* Ba$_4$Bi$_2$O (space group I4/mmm, #139), temperature: 300, bands: hse06, doping: 20: Boltzmann transport at a constant relaxation time (r2SCAN's bands fitted to HSE06's, with spin-orbit coupling) constant-relaxation-time thermoelectric power for 10²⁰ holes/cm³ at 300 K 42 uV/K, inertial (conductivity) effective mass at 300 K with 10²⁰ holes/cm³ 0.30 m₀, Fermi surface complexity factor at 300 K for a hole concentration of 10²⁰ cm⁻³ 1.0, p-type power factor maximised over carrier concentration at 300 K for a 10 fs scattering time 4.3 μW/(cm K²), (S²σ)_max for hole doping along the highest-PF axis (CRTA, τ = 10 fs, T = 300 K) 6.4 μW/(cm K²), peak σS² along the most favourable axis relative to σS² along the least favourable axis at equal p-type doping (300 K) 112.6
* PbSn$_7$O$_{16}$ (space group Fmmm, #69), wavelength: 355, thickness: 2000, diameter: 50, bias: 3, gap: HSE06, bands: semilocal, shift: 0.2: a photodiode's simulation (drift-diffusion from r2SCAN+rVV10 and HSE06, with an input set by hand) (remark: with an input set by hand) PD bandwidth 9.20 GHz, QE at 355 nm 100 %, bandwidth-efficiency product (BEP) 9.17 GHz, saturation current density J$_{sat}$ 732.1 A/cm²
* BaCdGeS$_4$ (space group Ama2, #40): r2SCAN+rVV10 bulk modulus 38 GPa
* VO (space group Pmmn), start: r²SCAN: DFT (r2SCAN) r2SCAN mean-field band gap underlying one-shot GW 1.58 eV
* Hg2SiTe4 (space group I-42m): HSE06 computed bandgap energy 1.46 eV
* Ca$_2$CdBi$_2$ (space group Pm, #6), temperature: 300: self-consistent phonons (a learned potential corrected by r2SCAN+rVV10, on DFT's structure as the potential relaxed it when warm) minimum static SCPH frequency in the supercell at 300 K with a machine-learned potential corrected to r2SCAN 4 cm^-1, lowest static phonon frequency among unit-cell-doubling modes at 300 K from SCPH using an r²SCAN-corrected interatomic potential 23 cm^-1, static frequency of the lowest Γ-point optical phonon at 300 K from SCPH with an r2SCAN-corrected potential 4 cm^-1, anharmonicity measure σ including zero-point motion at 300 K from SCPH with an r2SCAN-corrected potential 0.26, V(300 K) from SCPH with an ML potential corrected to r²SCAN 31.14 A^3/atom, SCPH lattice vibrational free energy at 300 K (r2SCAN-corrected machine-learned force field) -62.6 meV/atom
* SnTa$_2$MoSe$_3$S$_3$ (space group P3m1, #156): HSE06 computed bandgap energy 0.00 eV
* Sc$_7$Al (space group P$\bar{6}$m2, #187): r2SCAN total magnetic moment per atom 0.38 μB/atom
* GaSe (1 1 0) surface (space group Pnnm, #58): r2SCAN specific surface energy 0.29 J m⁻²
* TiW (space group Fd$\bar{3}$m, #227): r2SCAN, from the Fermi surface average plasma frequency 6.49 eV
* CaYHf$_2$N$_4$ (space group Imma, #74): r2SCAN smallest principal plasma frequency ħω_p 4.68 eV, middle principal plasma frequency normalised by the highest 0.99, solar absorptance of a flat surface 50 %, T$_{vis}$ (daylight, 10 nm thick film) 94 %, localised surface plasmon Q factor (−ε$_1$/ε$_2$) for 633 nm light 0.00, 633 nm reflectivity 2 %
* Ag$_3$Ge$_5$As$_2$P$_4$ (space group I$\bar{4}$2m, #121): r2SCAN V/N 20.6 A^3/atom
* K$_2$Na$_9$LiAl$_2$As$_6$ (space group P1, #1): r2SCAN total magnetic moment per atom 0.00 μB/atom
* ScZr$_4$Os$_5$ (1 0 0) surface (space group P4/m, #83): r2SCAN specific surface energy 2.79 J m⁻²
* NiGeO$_3$ (space group R$\bar{3}$, #148): r2SCAN+U volumetric mass density 6.18 g/cm3, ΔE vs. competing phases 25 meV/atom
* Cu$_3$TiTa$_3$O$_{11}$ (space group P6$_3$22, #182): r2SCAN+U formation enthalpy -2.53 eV atom⁻¹
* PdSi$_4$O$_9$N$_2$ (0 0 1) surface (space group P$\bar{1}$, #2): r2SCAN+rVV10 (remark: may be polar) specific surface energy 1.55 J m⁻²
* Ga$_2$S$_3$ (space group Imm2, #44): r2SCAN+rVV10 formation enthalpy -0.81 eV atom⁻¹; vs experiment: Ga2S3 (Cc): formation enthalpy -122.8 kcal/mol (298 K)
* Rb$_2$Pt$_2$Ge (space group Immm, #71): r2SCAN computed bandgap energy 0.00 eV
* beta-Mg$_3$As$_2$: HSE06 HSE06 hole complexity factor 2.3, hole mass m$_h$ along the lowest-mass direction with the HSE06 hybrid functional 0.12 m₀, m$_h$* in the heaviest direction (HSE06) 1.24 m₀, HSE06 minimum direct VB1–VB2 splitting near the VBM 0.38 eV, assured p-type complexity factor at the HSE06 level 2.3, assured hole density-of-states effective mass (HSE06) 0.52 m₀
* Ba$_4$CrHfMo$_2$O$_{12}$ (space group R$\bar{3}$m, #166), j: 0.3, double counting: following, bands: r2scan, kelvin: 600: r2SCAN+DMFT at 600 K with J = 0.3 eV, paramagnetic, with an assumed rate for phonons paramagnetic ρ$_{DMFT}$(600 K) 278 micro-ohm cm
* Nd3Au3As4 (space group I-43d): r2SCAN formation enthalpy -0.99 eV atom⁻¹
* Au$_2$Hg (space group Immm, #71): r2SCAN+rVV10 spin polarization of the current (negative for minority spin) 0.00 %, root-mean-square Fermi speed ⟨v_F²⟩^(1/2) 14.49 10⁵ m/s, lowest intraband plasma frequency over all polarization directions 9.15 eV, ρλ product 8.5 10⁻¹⁶ Ω m², minimum ρλ over the transport axes 8.4 10⁻¹⁶ Ω m², worst-axis ρλ product 8.6 10⁻¹⁶ Ω m²
* GaGe2As (space group R3m): HSE06 computed bandgap energy 0.93 eV
* AlC2P (space group I-42d): r2SCAN bulk modulus 212 GPa
* Bi$_2$TiO$_5$ (space group Cmc2$_1$, #36): r2SCAN formation enthalpy -2.07 eV atom⁻¹
* In$_4$AsP$_3$ (space group P$\bar{4}$3m, #215), temperature: 300: HSE06 lattice thermal conductivity along the c axis at 300 K (BTE, HSE06) 48.48 W/m·K
* CrTiTaO$_6$ (space group P4$_2$nm, #102): r2SCAN+U volumetric mass density 6.48 g/cm3, ΔE vs. competing phases -1 meV/atom
* NaMoSbO$_4$F$_2$ (space group P$\bar{4}$2$_1$m, #113): r2SCAN optical dielectric constant calculated with r2SCAN 3.93
* ZnGeAs$_2$ (space group Pbam, #55): r2SCAN+rVV10 rigidity modulus 36 GPa, Young's modulus of elasticity 91 GPa
* Ca$_3$Pd$_2$O$_6$ (space group C2/c, #15): r2SCAN bulk modulus 115 GPa
* Sb$_2$OSe$_2$ (space group C2/m, #12): r2SCAN+rVV10 lattice thermal conductivity κ$_a$ at 300 K from r2SCAN BTE calculations 0.90 W/m·K, r2SCAN lattice thermal conductivity κ$_L$ in the b direction at 300 K from the phonon Boltzmann equation 4.56 W/m·K, lattice thermal conductivity along the c axis at 300 K (BTE, r2SCAN) 1.04 W/m·K, Λ at κ$_{cum}$/κ$_L$ = 0.5 (r2SCAN phonon BTE, 300 K) 14.4 nm, direction-averaged phonon thermal conductivity of the isotopically pure crystal at 300 K from the Boltzmann transport equation with r2SCAN 2.16 W/m·K, 4-phonon to total scattering rate ratio for heat-carrying modes (phonon BTE, r2SCAN, 300 K) 11.9 %